Compound; Space group; System; Functional; Remark; Net spin on the atom (in its Voronoi cell) [electrons]
A-La₂O₃; -; pair made of a Sr dopant on a La site and an Y dopant on a La site, charge 0, spin 1/2, about C1 symmetry, nucleus: La with 7 O at 2.32 to 2.85 Å, 2.85 Å from the atom with the most spin; DD-PBE0 on HSE06 geometries; a lower, rearranged state exists; 0.005
4H-SiC; -; Ir dopant on a Si site, 4H polytype, charge -2, spin 3/2, on the hexagonal site of Si, about C3v symmetry, nucleus: Si with 4 C at 1.83 to 1.90 Å, 3.07 Å from the atom with the most spin, mean of 6 alike; r2SCAN on HSE06 geometries; -; 0.046
ZrSiO₄; I4₁/amd, tetragonal; P dopant on a Si site, charge -2, spin 1/2, about C1 symmetry, nucleus: Si with 4 O at 1.66 to 1.74 Å and 1 P at 2.45 Å, 2.45 Å from the atom with the most spin; DD-PBE0 on HSE06 geometries; this charge is never the stable one; 0.037
monoclinic HfO₂; P2₁/c, monoclinic; pair made of a S dopant on an O site and a Zr dopant on a Hf site, charge -1, spin 1/2, on the O site with 3 Hf at a mean 2.08 Å, about C1 symmetry, nucleus: Zr with 6 O at 2.18 to 2.28 Å and 1 S at 2.40 Å, part of the defect and with the most spin; DD-PBE0 on HSE06 geometries; -; 0.472
diamond cubic Si; Fd-3m; Bi on Si's site next to C on Si's site, charge 0, spin 1/2, about C3v symmetry, nucleus: Bi with 1 C at 2.60 Å and 3 Si at 2.65 Å, part of the defect, 2.6 Å from the atom with the most spin; r2SCAN on HSE06 geometries; -; 0.064
cassiterite (SnO₂); -; Mn dopant on a Sn site, charge 0, spin 3/2, about D2h symmetry, nucleus: Sn with 6 O at 2.05 to 2.09 Å, 3.67 Å from the atom with the most spin, mean of 4 alike; r2SCAN on HSE06 geometries; -; 0.001
diamond (C); -; pair made of a S substitutional and a S substitutional, charge +1, spin 1/2, about C2h symmetry, nucleus: C with 4 C at 1.51 to 1.56 Å, 2.56 Å from the atom with the most spin, mean of 4 alike; r2SCAN on HSE06 geometries; -; 0.013
β-Si₃N₄; -; pair made of a Si-on-N antisite and a Ti dopant on a Si site, charge 0, spin 1/2, on the N site with 3 Si at a mean 1.73 Å, about Cs symmetry, nucleus: Si with 4 N at 1.72 to 1.73 Å, 3.53 Å from the atom with the most spin, mean of 2 alike; DD-PBE0 on HSE06 geometries; -; 0.004